PBE gives orthorhombic LaFeRh4 (Cmmm) a magnetic moment of 0.00 μB/atom.
r2SCAN+rVV10 predicts that CsScBr3 (P63/mmc) has a formation energy of -1.95 eV/atom.